Calculated properties

r2SCAN+rVV10 run on Ba₃Ge₂Bi₃(OH)₃ (C2/m) finished: net magnetic moment μ = 0.00 μB per atom
r2SCAN+rVV10 run on NaBiTiO₄ (P2₁/c) finished: net magnetic moment μ = 0.00 μB per atom